Simulation summary

formula	space group	system	method	remark	result
monoclinic InIr	C2/m	(100) face, slab thickness = 6.5 Å	MS-PBEl	doubtful: the cells may differ in a second way, such as a distortion that only some of them made, so their differences needn't come from the stated change	density of electronic states g(E) within roughly 0.2 eV on either side of the Fermi level 0.626 states/eV per atom
lithium niobate-type zinc metagermanate	-	Zn-site Zr, 1 of 8 replaced	r2SCAN	-	lattice constant a 5.053 Å; unit-cell parameter c 14.36 Å; average distance from the impurity site to the 3 nearest atoms 2.038 Å; volumetric strain based on volume per atom 11.63 %
orthorhombic ordered InAs0.2Sb0.8	Imm2	(100) face, slab thickness = 9.1 Å	PBEsol	-	γ_surf 0.4 J/m2
Zr2Ni3CuGa2	P3m1	(11-20) surface, 4.1 Å film	HSE06	-	calculated energy band gap 0.0 eV
tetragonal Co2Ga3Mn	P4/mmm	(110) face, slab thickness = 5.9 Å	r2SCAN	doubtful	γ_surf 1.4 J/m2
trigonal CuF6NaSr	P312	neutral Sr self-interstitial, cell size N_atoms = 27	PBEsol+D3(BJ)	doubtful	net magnetic moment of the simulation cell (spin only) 1.999 μB; max. atomic spin moment ms 1.097 μB
monoclinic Ba2I2S	C2/m	-	B1WC	-	calculated energy band gap 3.7 eV
rhombohedral PS3Sn	R-3	2D form, number of layers: 1	r2SCAN+rVV10	-	ionisation energy 5.9 eV